Calculated properties

| Formula | Space group | Functional | Result |
|---|---|---|---|
| NiRuCuSi | F-43m | DFT (r2SCAN) | mean atoms-in-molecules (AIM) basin volume for Ni 10.8 Å3; mean atoms-in-molecules (AIM) basin volume for Ru 15.4 Å3; mean atoms-in-molecules (AIM) basin volume for Cu 9.7 Å3; mean atoms-in-molecules (AIM) basin volume for Si 10.7 Å3 |
| Sc6PdZn3 | P2_1/m, no. 11 | DFT (r2SCAN) | mean atoms-in-molecules (AIM) basin volume for Sc 13.4 Å3; mean atoms-in-molecules (AIM) basin volume for Pd 31.7 Å3; mean atoms-in-molecules (AIM) basin volume for Zn 27.6 Å3 |
| La2TiPt3Ga4 | P-4m2, no. 115 | DFT (r2SCAN) | mean atoms-in-molecules (AIM) basin volume for La 21.5 Å3; mean atoms-in-molecules (AIM) basin volume for Ti 12.6 Å3; mean atoms-in-molecules (AIM) basin volume for Pt 25.8 Å3; mean atoms-in-molecules (AIM) basin volume for Ga 16.2 Å3 |
| Na4SiSe4 | Pnma, no. 62 | r2SCAN+rVV10 | mean atoms-in-molecules (AIM) basin volume for Na 10.3 Å3; mean atoms-in-molecules (AIM) basin volume for Si 8.2 Å3; mean atoms-in-molecules (AIM) basin volume for Se 44.8 Å3 |
| GdAuAs2 | Pnma, no. 62 | DFT (r2SCAN) | mean atoms-in-molecules (AIM) basin volume for Gd 17.1 Å3; mean atoms-in-molecules (AIM) basin volume for Au 19.9 Å3; mean atoms-in-molecules (AIM) basin volume for As 23.5 Å3 |
| Mg2CrV3S8 | R-3m, no. 166 | DFT (r2SCAN) | mean atoms-in-molecules (AIM) basin volume for Mg 6.3 Å3; mean atoms-in-molecules (AIM) basin volume for Cr 9.8 Å3; mean atoms-in-molecules (AIM) basin volume for V 9.9 Å3; mean atoms-in-molecules (AIM) basin volume for S 27.0 Å3 |
| Mn2FeAlC | P4/mmm | DFT (r2SCAN) | mean atoms-in-molecules (AIM) basin volume for Mn 12.2 Å3; mean atoms-in-molecules (AIM) basin volume for Fe 12.6 Å3; mean atoms-in-molecules (AIM) basin volume for Al 12.9 Å3; mean atoms-in-molecules (AIM) basin volume for C 9.8 Å3 |
| aluminum | Im-3m, no. 229 | DFT (r2SCAN) | mean atoms-in-molecules (AIM) basin volume for Al 16.2 Å3 |